First-principles data

Task: estimate the r²SCAN+U, at the ground state's structure result for BaGa2Se4 [Cccm].
Answer: estimated energy separation from the Ce³⁺ 5d state to the conduction band minimum 0.40 eV

Q: What does r²SCAN+U, at the ground state's structure give for CaAl2Se2S2 [Cccm]?
A: The estimated energy separation from the Ce³⁺ 5d state to the conduction band minimum is 1.59 eV.

Task: estimate the r²SCAN+U, at the ground state's structure result for Y3Sc2Ga3O12 garnet.
Answer: estimated energy separation from the Ce³⁺ 5d state to the conduction band minimum 0.08 eV

Task: estimate the r²SCAN+U, at the ground state's structure result for apatite-type Ba2La3Si3O12F.
Answer: estimated energy separation from the Ce³⁺ 5d state to the conduction band minimum 0.92 eV

Q: What does r²SCAN+U, at the ground state's structure give for alpha-Y2Si2O7?
A: The estimated energy separation from the Ce³⁺ 5d state to the conduction band minimum is 0.68 eV.

Q: What does PBEsol, at the ground state's structure give for LiYSiO4 [P2_1/c]?
A: The estimated energy separation from the Ce³⁺ 5d state to the conduction band minimum is 0.49 eV.

Q: What does r²SCAN+U, at the ground state's structure give for Ca2YSbO6 [P21/c]?
A: The estimated energy separation from the Ce³⁺ 5d state to the conduction band minimum is 0.19 eV.

Q: What does r²SCAN+U, at the ground state's structure give for La2SiO4Se [Pbcm]?
A: The estimated energy separation from the Ce³⁺ 5d state to the conduction band minimum is 0.63 eV.

Q: What does PBEsol, at the ground state's structure give for NaLaP2S6 [P-31c]?
A: The estimated energy separation from the Ce³⁺ 5d state to the conduction band minimum is 0.37 eV.

Task: estimate the r²SCAN+U, at the ground state's structure result for langasite-type La3Ga5HfO14.
Answer: estimated energy separation from the Ce³⁺ 5d state to the conduction band minimum 0.00 eV

Task: estimate the r²SCAN+U, at the ground state's structure result for LaCuOSe [P4/nmm].
Answer: estimated energy separation from the Ce³⁺ 5d state to the conduction band minimum -0.05 eV

Q: What does r²SCAN+U, at the ground state's structure give for Gd3(BO3)2(OH)3 [Cc]?
A: The estimated energy separation from the Ce³⁺ 5d state to the conduction band minimum is 0.60 eV.

Q: What does r²SCAN+U, at the ground state's structure give for La9Al5Se21 [R3]?
A: The estimated energy separation from the Ce³⁺ 5d state to the conduction band minimum is 0.15 eV.

Q: What does r²SCAN+U, at the ground state's structure give for K5La4Si4O16F [I-4]?
A: The estimated energy separation from the Ce³⁺ 5d state to the conduction band minimum is 0.94 eV.

Task: estimate the r²SCAN+U, at the ground state's structure result for YAG (Y3Al5O12).
Answer: estimated energy separation from the Ce³⁺ 5d state to the conduction band minimum 0.67 eV

Q: What does r²SCAN+U, at the ground state's structure give for La9Al5S21 [R3]?
A: The estimated energy separation from the Ce³⁺ 5d state to the conduction band minimum is 0.34 eV.

Task: estimate the r²SCAN+U, at the ground state's structure result for CaAl2Se4 [Cccm].
Answer: estimated energy separation from the Ce³⁺ 5d state to the conduction band minimum 1.53 eV

Q: What does r²SCAN+U, at the ground state's structure give for sodalite-type Sr4Al6O12S?
A: The estimated energy separation from the Ce³⁺ 5d state to the conduction band minimum is 0.16 eV.

Task: estimate the PBEsol, at the ground state's structure result for Gd3AlO6 [Cmc2_1].
Answer: estimated energy separation from the Ce³⁺ 5d state to the conduction band minimum 0.47 eV

Task: estimate the r²SCAN+U, at the ground state's structure result for NaYI4 [P2/c].
Answer: estimated energy separation from the Ce³⁺ 5d state to the conduction band minimum 0.80 eV